ordered Ga0.25Al0.75P0.75As0.25 (Cm, monoclinic), neutral Cu interstitial, simulation box of 32 atoms; r2SCAN; largest displacement magnitude among host-lattice atoms 0.094 angstrom
Ba2Rh3IrSn4 (P-4m2), neutral Ir interstitial, 30-atom cell; r2SCAN; largest displacement magnitude among host-lattice atoms 0.453 angstrom
CuNb2CS2 (P3m1, trigonal), neutral native S interstitial, simulation box of 24 atoms; r2SCAN; largest displacement magnitude among host-lattice atoms 0.555 angstrom
RuGaF6 (R-3), neutral F interstitial, 32-atom cell; r2SCAN; largest displacement magnitude among host-lattice atoms 0.775 angstrom
SnMo3Nb3Ge (R3, rhombohedral), neutral N interstitial, simulation box of 32 atoms; r2SCAN; largest displacement magnitude among host-lattice atoms 0.310 angstrom
Ca4GeSe5 (I4, tetragonal), neutral F interstitial, simulation box of 30 atoms; r2SCAN; largest displacement magnitude among host-lattice atoms 0.437 angstrom
LaBaNO (Pmc21, orthorhombic), neutral F interstitial, simulation box of 32 atoms; r2SCAN; largest displacement magnitude among host-lattice atoms 0.206 angstrom
ordered HfS1.5Se0.5 (Pm, monoclinic), neutral native S interstitial, simulation box of 24 atoms; r2SCAN+D3(BJ); largest displacement magnitude among host-lattice atoms 1.062 angstrom
Cs2IrFCl5 (I4mm), neutral F interstitial, 36-atom cell; r2SCAN; largest displacement magnitude among host-lattice atoms 3.138 angstrom
KNaSn2Cl6 (R3), neutral Sn interstitial, 30-atom cell; PBEsol; largest displacement magnitude among host-lattice atoms 1.540 angstrom
Au5Ag4Zn4 (P-1), neutral Au interstitial, 26-atom cell; r2SCAN (remark: doubtful: the cell, or its vacuum, may be too small for this result); largest displacement magnitude among host-lattice atoms 0.823 angstrom
InY4S2 (P21/m, monoclinic), neutral native S interstitial, simulation box of 28 atoms; r2SCAN (remark: doubtful: the result may have an error that comes from the set-up or the analysis); largest displacement magnitude among host-lattice atoms 3.294 angstrom
Y2SiS (I41/amd, tetragonal), neutral native S interstitial, simulation box of 32 atoms; r2SCAN; largest displacement magnitude among host-lattice atoms 0.323 angstrom
Rb2NbCl6 (Fm-3m), neutral He interstitial, 36-atom cell; r2SCAN; largest displacement magnitude among host-lattice atoms 0.017 angstrom
Ga5IrHf (P4/mmm, tetragonal), neutral native Hf interstitial, simulation box of 28 atoms; r2SCAN; largest displacement magnitude among host-lattice atoms 0.627 angstrom
SnK2SeTe (P-1, triclinic), neutral Sn-on-Se antisite defect, simulation box of 30 atoms; r2SCAN; largest displacement magnitude among host-lattice atoms 0.871 angstrom
Al2Ga3BAs6 (P3m1, trigonal), neutral F interstitial, simulation box of 48 atoms; r2SCAN; largest displacement magnitude among host-lattice atoms 0.838 angstrom
Zn2IrMgO6 (R3, rhombohedral), neutral Li interstitial, simulation box of 40 atoms; r2SCAN; largest displacement magnitude among host-lattice atoms 0.624 angstrom
Ga2Cu5Mg (P4/mmm, tetragonal), neutral O interstitial, simulation box of 32 atoms; r2SCAN; largest displacement magnitude among host-lattice atoms 0.484 angstrom
SrBaSiO4 (P21/m, monoclinic), neutral native Sr interstitial, simulation box of 56 atoms; HSE06; largest displacement magnitude among host-lattice atoms 0.763 angstrom
Sr2PbO4-type SnCd2O4, neutral Al interstitial, simulation box of 28 atoms; r2SCAN; largest displacement magnitude among host-lattice atoms 1.067 angstrom
Ga3AuSc2 (P3m1, trigonal), neutral native Sc interstitial, simulation box of 36 atoms; r2SCAN; largest displacement magnitude among host-lattice atoms 0.578 angstrom
Ga4Au3MgSr2 (P-4m2, tetragonal), neutral native Mg interstitial, simulation box of 30 atoms; PBEsol; largest displacement magnitude among host-lattice atoms 0.674 angstrom
Ti2In (P63/mmc), neutral O interstitial, 36-atom cell; r2SCAN (remark: doubtful: the cell, or its vacuum, may be too small for this result); largest displacement magnitude among host-lattice atoms 1.446 angstrom
Ni3CuAl4 (Im-3m), neutral O interstitial, 32-atom cell; r2SCAN; largest displacement magnitude among host-lattice atoms 0.258 angstrom
Hf3SrN4 (P63/mmc, hexagonal), neutral native N interstitial, simulation box of 48 atoms; r2SCAN; largest displacement magnitude among host-lattice atoms 0.786 angstrom
Mo2W3Ta2 (C2/m, monoclinic), neutral N interstitial, simulation box of 28 atoms; r2SCAN; largest displacement magnitude among host-lattice atoms 0.346 angstrom
Mo3N2 (C2/c, monoclinic), neutral native Mo interstitial, simulation box of 30 atoms; r2SCAN; largest displacement magnitude among host-lattice atoms 2.052 angstrom
Mo3VN4 (P-6m2, hexagonal), neutral H interstitial, simulation box of 32 atoms; r2SCAN; largest displacement magnitude among host-lattice atoms 0.042 angstrom
BaHfS3 (R-3c), neutral S vacancy, 30-atom cell; r2SCAN; largest displacement magnitude among host-lattice atoms 0.401 angstrom
AgLa5Mg4 (P4/mmm, tetragonal), neutral native Ag interstitial, simulation box of 40 atoms; r2SCAN; largest displacement magnitude among host-lattice atoms 1.084 angstrom
Y3GeTe2 (P-3m1, trigonal), neutral B interstitial, simulation box of 24 atoms; r2SCAN; largest displacement magnitude among host-lattice atoms 0.723 angstrom